Computed values

Q: What does HSE06 hybrid DFT give for CoPuF5 (space group C2/c)?
A: The sizes of the largest moments within atomic spheres (Pu) is 4.35 μB and the sizes of the largest moments within atomic spheres (Co) is 2.63 μB.

Q: What does r²SCAN+rVV10 give for Ti$_{2}$MnS$_{6}$ (space group P$\bar{3}$m1, #164)?
A: The shear modulus is 29.5 GPa, the Young's modulus is 71.4 GPa, the Poisson ratio is 0.21, the density is 3.35 g/cm³, the hydrostatic bulk modulus is 31.6 GPa and the universal anisotropy index is 4.2.